DFT results

formula, case, theory, result
Co/Si-terminated CoSi(100) with adsorbed CH3C(CH2)NCCH, -, rev-vdW-DF2, shortest bond from adsorbate C to surface Si 1.89 Å; shortest bond from adsorbate C to surface Co 1.92 Å; longest C-C bond length within the adsorbate 1.51 Å; longest C-N bond length within the adsorbate 1.36 Å
"CH3C(CH)CH3 adsorbate on TaSi2(10-12), Si-terminated", -, rev-vdW-DF2, shortest bond from adsorbate C to surface Si 1.87 Å; shortest bond from adsorbate C to surface Ta 2.47 Å; longest C-C bond length within the adsorbate 1.50 Å
CH2C(CH2)N adsorbed on Si-terminated CoSi2(111), -, rev-vdW-DF2, shortest bond from adsorbate C to surface Si 1.95 Å; shortest bond from adsorbate N to surface Si 1.75 Å; shortest bond from adsorbate N to surface Co 2.04 Å; C-H bond length within the adsorbate 1.10 Å; longest C-C bond length within the adsorbate 1.48 Å; C-N bond length within the adsorbate 1.33 Å
Ni/Si-terminated NiSi(111) with adsorbed CHNH2, -, rev-vdW-DF2, shortest bond from adsorbate C to surface Si 1.93 Å; shortest bond from adsorbate N to surface Si 2.00 Å; C-H bond length within the adsorbate 1.10 Å; C-N bond length within the adsorbate 1.52 Å; N-H bond length within the adsorbate 1.03 Å
CH3 adsorbed on Si-terminated IrSi(011) (axes b < a < c) precovered with 3.2 (Cp) per nm², periodic surface cell of 1.57 square nanometres, rev-vdW-DF2, shortest bond from adsorbate C to surface Si 1.90 Å; C-H bond length within the adsorbate 1.10 Å
cyclo[C(CH3)(SiH3)CHCHCHCH] adsorbed on Si-terminated PtSi(011) (axes b < a < c), -, rev-vdW-DF2, shortest bond from adsorbate C to surface Si 1.94 Å; longest C-C bond length within the adsorbate 1.57 Å; C-Si bond length within the adsorbate 1.92 Å; Si-H bond length within the adsorbate 1.49 Å
CH2C(CH)CH2 on Ru/Si-terminated RuSi(110) (CsCl prototype), -, rev-vdW-DF2, shortest bond from adsorbate C to surface Si 1.87 Å; shortest bond from adsorbate C to surface Ru 2.19 Å; longest C-H bond length within the adsorbate 1.10 Å; longest C-C bond length within the adsorbate 1.47 Å
"surface-bound CHCHC on (210)-oriented HfSi (silicon termination, axial lengths b < c < a)", -, rev-vdW-DF2, shortest bond from adsorbate C to surface Si 1.92 Å; shortest bond from adsorbate C to surface Hf 2.15 Å; longest C-C bond length within the adsorbate 1.45 Å; longest C-H bond length within the adsorbate 1.11 Å